DFT results

FeSb$_{3}$P$_{6}$O$_{24}$ [R3]; r²SCAN+U; electron effective mass m$_{n}$* (density of states): 8.5 m0; 300 K effective density of conduction-band states N$_{C}$: 6.2e+20 cm^-3; E(next same-spin CB) − E(lowest CB): 0.00 eV; E$_{CBM}$(opposite spin) − E$_{CBM}$: 0.11 eV; valence-band hole effective mass: 11 m0; effective hole mass for density of states calculations: 10 m0
CsPmSe$_{2}$O$_{8}$ [P$\bar{3}$]; r²SCAN; electron effective mass m$_{n}$* (density of states): 0.62 m0; 300 K effective density of conduction-band states N$_{C}$: 1.2e+19 cm^-3; energy difference between the first and second conduction bands: 1.11 eV; valence-band hole effective mass: 7.2 m0; effective hole mass for density of states calculations: 11 m0; effective density of states for holes at T = 300 K: 9.7e+20 cm^-3